Simulation summary

According to DFT-PBEsol, Zr3TaCr8 (No. 160) has a density of states N(E) averaged over approximately E_F ± 0.4 eV of 0.743 states/eV per atom.